Calculated properties

Compound, System, Functional, Remark, ε_vert(+1→0) − E_VBM [eV], "Vertical defect level below Ec, charge state +1 to 0 [eV]", ε_vert(-1→0) − E_VBM [eV], "Vertical defect level below Ec, charge state -1 to 0 [eV]"
amorphous Si4N2O5, "O antisite on the N site, mean value for the sites sampled", HSE, this method missed its lab check in oxides; a learned potential made the glass; HSE06 spreads holes too much in silica; only 1 of 6 sites gave a value, 5.45, 0.50, 1.84, 3.76